In1 La1 Zn1 (space group P63mc) by BLYP → near-Fermi-level density of states (DOS, window half-width ≈ 0.2 eV) 0.169 states/eV per atom
Hf1 Te6 Ti1 Zr1 (space group Cm), +2% [010] uniaxial strain by r2SCAN+D3(BJ) → average volume per atom 29.8 A^3/atom
Hf1 Zr7 (space group Immm), +2.4% (100) biaxial strain, out-of-plane dimension fixed by PET-OMAD-S (machine-learned potential) → strain energy per atom 16.54 meV atom⁻¹, direction-averaged in-plane stress σip (positive for tension) 4.806 GPa
Cu3 Hf4 (space group I4/mmm) by PET-OMAD-S (machine-learned potential) → G_VRH 48.95 GPa, E_VRH 129.1 GPa, single-crystal elastic constant C11 163.4 GPa, single-crystal elastic constant C12 89.74 GPa, single-crystal elastic constant C13 101.7 GPa, single-crystal elastic constant C33 156.9 GPa
B7 N5 P2 (space group R3m), -0.75% equibiaxial strain in (11-20) by PBEsol → near-Fermi-level density of states (DOS, window half-width ≈ 0.4 eV) 0.071 states/eV per atom, strain energy per atom 2.062 meV atom⁻¹, direction-averaged in-plane stress σip (positive for tension) -5.761 GPa
ScGeBiTe4, sheet, +1.5% biaxial strain in its plane by GW (G₀W₀@PBEsol) → calculated E_gap 1.28 eV
V2Si2O7 (space group Fd-3m) by HSEsol → net magnetization 0.36 μB/atom
Al2 Ir3 Mn1 (space group P-3m1) by PBEsol → mL (most magnetic element) 0.077 μ_B, ν (Hill average) 0.292, longitudinal wave velocity of the polycrystalline aggregate 5.393 km s⁻¹, transverse elastic wave velocity in the polycrystal 2.922 km s⁻¹, Debye temperature from elastic constants 408.5 K
Ba2 Cu1 Li1 Sb2 (space group P-6m2) by r2SCAN → average volume per atom 30.5 A^3/atom
Li1 Pb1 Rh1 Zr1 (space group F-43m) by PBEsol → ν (Hill average) 0.300, longitudinal wave velocity of the polycrystalline aggregate 4.537 km s⁻¹, transverse elastic wave velocity in the polycrystal 2.423 km s⁻¹, Debye temperature from elastic constants 313.2 K
Ge1 Ni2 Si1 (space group Pmc21), +0.8% [100] uniaxial strain by optB88-vdW (remark: doubtful: the k-mesh, or the interpolation on it, may be too coarse) → near-Fermi-level density of states (DOS, window half-width ≈ 0.2 eV) 0.289 states/eV per atom
VSe (vanadium(II) selenide) (space group Cmcm) by HSE06 → calculated E_gap 2.25 eV